Formula	Case	Functional	Remark	Conduction band minimum below the vacuum level [eV]
PtSe2	sheet, two layers, parallel, Se over Pt	PBE+D3(BJ)	-	4.50
MoTe2	ultrathin sheet, two layers, parallel, Te over Te	MS2	-	3.88
GaS	ultrathin sheet, two layers, turned 180°, S over a hollow	PBE+D3	-	3.84
MoS2	ultrathin sheet, two layers, parallel, S over a hollow	PBE+D3(BJ)	doubtful	4.17
BiSbSTe2	ultrathin sheet, two layers, parallel, Te over S	DFT-LDA	doubtful	5.93
Bi2Te3	sheet, two layers, turned 180°, Te over a deeper Te	PBE+D3(BJ)	doubtful	4.30
Bi2SeTe2	sheet, two layers, parallel, Te over Bi	PBE+D3(BJ)	-	4.49
Sb2SSeTe	ultrathin sheet, two layers, parallel, Te over Se	PBEsol+D3(BJ)	doubtful	5.45
MoSSe	ultrathin sheet, two layers, parallel, Se over a hollow	HSE06 hybrid DFT	doubtful	4.80
Sb2Se3	ultrathin sheet	r2SCAN+D3(BJ)	-	4.74
Bi2SSe2	sheet, two layers, parallel, Se over S	HSE06+D3(BJ)	-	4.98
WTe2	ultrathin sheet, two layers, turned 180°, Te over W	r2SCAN meta-GGA	-	3.63